DFT results

compound  symmetry  system  functional  remark  stretching force constant between As and Ga (the nearest Ga) [eV/Å²]  stretching force constant between As and Ga (the 2nd nearest Ga) [eV/Å²]  stretching force constant between As and Ga (the 3rd nearest Ga) [eV/Å²]  stretching force constant between As and Ga (the 4th nearest Ga) [eV/Å²]
wurtzite GaN  P63mc  As on N's site, charge +1, 1 unpaired electron  r2SCAN  rough, as its electronic state depends on the k-points; sensitive to a small gap between the defect's levels  10.9  11.6  9.8  7.5